Computed values

Crystal & Symmetry & Case & Functional & Result \\
\hline
MnFeCo₂Ni & Fmm2 & (001)-plane biaxial strain: +2.4% & PBEsol+DMFT & maximum long-time d-shell magnetic moment in the paramagnetic phase 2.074 Bohr magnetons; largest instantaneous d-shell moment m_inst 2.759 Bohr magnetons \\
Co₃Al₂ & P4/mmm & - & PBEsol+DMFT & maximum long-time d-shell magnetic moment in the paramagnetic phase 1.516 Bohr magnetons; largest instantaneous d-shell moment m_inst 1.840 Bohr magnetons; m*/m_band 2.793 \\
HfVNb2N2 & Amm2 & - & PBEsol+DMFT & maximum long-time d-shell magnetic moment in the paramagnetic phase 0.310 Bohr magnetons; largest instantaneous d-shell moment m_inst 1.825 Bohr magnetons; m*/m_band 1.216 \\
MnAl & Pm-3m & -0.5% biaxial strain in the (110) plane & PBEsol+DMFT & maximum long-time d-shell magnetic moment in the paramagnetic phase 2.398 Bohr magnetons; largest instantaneous d-shell moment m_inst 2.855 Bohr magnetons \\
MgMnRu₂ & R3̄m & - & PBEsol+DMFT & maximum long-time d-shell magnetic moment in the paramagnetic phase 2.703 Bohr magnetons; largest instantaneous d-shell moment m_inst 3.091 Bohr magnetons \\
Ba₂CoZnO₂S₂ & P3m1 & fixed Sr₂CoZnO₂S₂ cell & PBEsol+DMFT & maximum long-time d-shell magnetic moment in the paramagnetic phase 2.792 Bohr magnetons; largest instantaneous d-shell moment m_inst 2.835 Bohr magnetons \\
PtCo₅Al₆ & Cmmm & fixed PtRu₅Al₆ cell & PBEsol+DMFT & maximum long-time d-shell magnetic moment in the paramagnetic phase 0.434 Bohr magnetons; largest instantaneous d-shell moment m_inst 1.415 Bohr magnetons; m*/m_band 1.813 \\
Co₃Ga & Pm3̄m & (001)-plane biaxial strain: -2% & PBEsol+DMFT & maximum long-time d-shell magnetic moment in the paramagnetic phase 0.724 Bohr magnetons; largest instantaneous d-shell moment m_inst 1.558 Bohr magnetons; m*/m_band 2.214 \\